Formula  Symmetry  System  Theory  E_b for (Mg_Hf-Si_Hf)^-2 formed from Mg_Hf^-2 + Si_Hf^0 (positive = bound) [eV]  E_b for (Mg_Hf-Si_Hf)^-3 formed from Mg_Hf^-2 + Si_Hf^-1 (positive = bound) [eV]
o-HfO2  No. 29  Mg_Hf–Si_Hf center  hybrid DFT (HSE06)  0.35  0.18